Simulation summary

Crystal	System	Method	Remark	Result
freestanding (011)-oriented monoclinic ZrO₂ (P21/c) thin film with a thickness of 8 cation layers	double-sided NH₃ adsorption, 1 per side per 38 Å² cell	r2SCAN+rVV10	not checked against measurements	mean bond length of NH2 bound to 2 cations (at the surface) 2.32 Å; mean Bader charge of NH2 bound to 2 cations (at the surface) -0.61 e; mean bond length of O bound to 3 cations (at the surface) 2.12 Å; mean Bader charge of O bound to 3 cations (at the surface) -1.32 e; mean bond length of OH bound to 1 cation (at the surface) 1.96 Å; mean Bader charge of OH bound to 1 cation (at the surface) -0.67 e
free-standing HfO₂ slab (parent phase: polar orthorhombic Pca21, orientation: (110), cation layers: 8)	polar axis along c, 3 NH₃ adsorbed on each surface per 36 Å² cell	r2SCAN+rVV10	not checked against measurements	mean bond length of NH2 bound to 2 cations (at the surface) 2.29 Å; mean Bader charge of NH2 bound to 2 cations (at the surface) -0.62 e; mean Bader charge of NH3 bound to no cations (at the surface) -0.01 e; mean bond length of NH3 bound to 1 cation (at the surface) 2.32 Å; mean Bader charge of NH3 bound to 1 cation (at the surface) 0.06 e; mean bond length of O bound to 3 cations (at the surface) 2.10 Å
free-standing Hf₀.₅Zr₀.₅O₂ slab (parent phase: polar orthorhombic Pca21, orientation: (100), cation layers: 6)	polar axis: c, ordering: alternate Hf and Zr planes, adsorbate loading per face: 1 NH₃ per 26 Å²	r2SCAN+rVV10	not checked against measurements	mean bond length of NH2 bound to 2 cations (at the polarization's negative face) 2.24 Å; mean Bader charge of NH2 bound to 2 cations (at the polarization's negative face) -0.57 e; mean bond length of O bound to 2 cations (at the polarization's negative face) 2.01 Å; mean Bader charge of O bound to 2 cations (at the polarization's negative face) -1.26 e; mean bond length of O bound to 3 cations (at the polarization's negative face) 2.15 Å; mean Bader charge of O bound to 3 cations (at the polarization's negative face) -1.35 e